formula & space group & functional & result \\
\hline
Ba3FeO4 & R-3c & r2SCAN+U & average Bader charge of Ba 1.51 e; average Bader charge of Fe 1.12 e; average Bader charge of O -1.41 e \\
Bi₄(Te₂O₁₀)(IO₃)₂Cl₂ & No. 9 & r2SCAN & average Bader charge of Bi 2.08 e; average Bader charge of Te 3.42 e; average Bader charge of I 2.67 e; average Bader charge of Cl -0.67 e; average Bader charge of O -1.20 e \\